First-principles data

Q: What does r2SCAN+rVV10 give for a SrTiO<sub>3</sub>-based perovskite alloy with 1 Zn on the Ti sublattice and 2 La on the Sr sublattice per 8 formula units (lowest arrangement found, stress-free, space group P1) (remark: not checked against measurements)?
A: The average Zn–ligand bond length is 2.050 angstrom, the smallest nearest-neighbor distance around Zn is 2.024 angstrom, the effective co-ordination number of zinc is 6, the maximum displacement of zinc atoms from their ideal sites is 0.05 angstrom and the maximum displacement of oxygen atoms from their ideal sites is 0.32 angstrom.

Task: estimate the r2SCAN+rVV10 result for the 180° wall between polar domains on the (21-30) plane of wurtzite ZnO (an IDB* with a kink every 2½ cells, whose step moves those kinks, at +4% biaxial strain across the polar axis).
Answer: average zinc bond length within a domain 1.996 angstrom, mean bond distance around Zn atoms at the domain wall 1.999 angstrom and average bond distance around Zn in the transition state of domain-wall migration 2.006 angstrom

Task: estimate the r2SCAN+rVV10 result for the 180° domain wall on (11-20) in wurtzite ZnS (the armchair inversion boundary, at -4% biaxial strain across the polar axis).
Answer: average zinc bond length within a domain 2.287 angstrom, mean bond distance around Zn atoms at the domain wall 2.279 angstrom and average bond distance around Zn in the transition state of domain-wall migration 2.270 angstrom

Q: What does r2SCAN+rVV10 give for rutile-phase TiO<sub>2</sub> containing 2 Zn in place of Ti and 2 vacant O sites per 8 formula units (lowest arrangement found, stress-free, space group P1) (remark: not checked against measurements; the rutile cell is probably only metastable)?
A: The average Zn–ligand bond length is 1.993 angstrom, the smallest nearest-neighbor distance around Zn is 1.876 angstrom, the effective co-ordination number of zinc is 4.3, the maximum displacement of zinc atoms from their ideal sites is 0.53 angstrom, the average Ti–ligand bond length is 1.907 angstrom and the smallest nearest-neighbor distance around Ti is 1.734 angstrom.

Q: What does r2SCAN+rVV10 give for the 180° wall between polar domains on the (11-20) plane of wurtzite Zn<sub>0.917</sub>Mg<sub>0.083</sub>O (the armchair inversion boundary, one random arrangement of 240 sites)?
A: The average zinc bond length within a domain is 1.968 angstrom, the average magnesium bond length within a domain is 1.958 angstrom, the mean bond distance around Zn atoms at the domain wall is 1.966 angstrom and the mean bond distance around Mg atoms at the domain wall is 1.956 angstrom.

Task: estimate the r2SCAN+rVV10 result for TiO<sub>2</sub>:Zn,W (α-PbO<sub>2</sub> type, 1 Zn_Ti + 1 W_Ti per 8 f.u.) (lowest arrangement found, stress-free, space group C2) (remark: not checked against measurements; the α-PbO2-type cell's phonons weren't tested).
Answer: average Zn–ligand bond length 2.057 angstrom, effective co-ordination number of zinc 5.5, average Ti–ligand bond length 1.937 angstrom, effective co-ordination number of titanium 5.4, average W–ligand bond length 1.900 angstrom and effective co-ordination number of tungsten 5.7

Q: What does r2SCAN+rVV10 give for the 180° wall between polar domains on the (11-20) plane of wurtzite ZnSe (the armchair inversion boundary)?
A: The average zinc bond length within a domain is 2.444 angstrom, the mean bond distance around Zn atoms at the domain wall is 2.444 angstrom and the average bond distance around Zn in the transition state of domain-wall migration is 2.434 angstrom.

Q: What does r2SCAN+rVV10 give for a SrTiO<sub>3</sub>-based perovskite alloy with 1 Zn on the Ti sublattice and 2 La on the Sr sublattice per 4 formula units (lowest arrangement found, stress-free, space group P1) (remark: not checked against measurements)?
A: The average Zn–ligand bond length is 2.065 angstrom, the smallest nearest-neighbor distance around Zn is 2.041 angstrom, the effective co-ordination number of zinc is 6, the maximum displacement of zinc atoms from their ideal sites is 0.07 angstrom and the maximum displacement of oxygen atoms from their ideal sites is 0.38 angstrom.

Q: What does r2SCAN+rVV10 give for the 180° wall between polar domains on the (10-10) plane of wurtzite Zn<sub>0.750</sub>Ca<sub>0.250</sub>O (the zigzag inversion boundary IDB*, one random arrangement of 216 sites)?
A: The average zinc bond length within a domain is 1.982 angstrom, the average calcium bond length within a domain is 2.258 angstrom, the mean bond distance around Zn atoms at the domain wall is 1.979 angstrom and the mean bond distance around Ca atoms at the domain wall is 2.260 angstrom.